At the G0W0@r²SCAN (with r²SCAN's spin-orbit coupling added) level, PbTi2O6 in C2/m shows a smallest direct bandgap in single-shot GW (G₀W₀) with spin–orbit effects of 2.51 eV and a calculated difference between the direct and fundamental band gaps (G0W0+SOC) of 0.21 eV. At the G0W0@r²SCAN (with r²SCAN's spin-orbit coupling added) level, calcium metaniobate (CaNb2O6) in Pbcn shows a smallest direct bandgap in single-shot GW (G₀W₀) with spin–orbit effects of 5.83 eV and a calculated difference between the direct and fundamental band gaps (G0W0+SOC) of 0.08 eV. According to G0W0@r²SCAN (with r²SCAN's spin-orbit coupling added), orthorhombic SBT in Cmc21 has a smallest direct bandgap in single-shot GW (G₀W₀) with spin–orbit effects of 4.21 eV and a calculated difference between the direct and fundamental band gaps (G0W0+SOC) of 0.05 eV. According to G0W0@r²SCAN (with r²SCAN's spin-orbit coupling added), CaPb3Se4 in Cmmm has a smallest direct bandgap in single-shot GW (G₀W₀) with spin–orbit effects of 0.57 eV and a calculated difference between the direct and fundamental band gaps (G0W0+SOC) of 0.00 eV.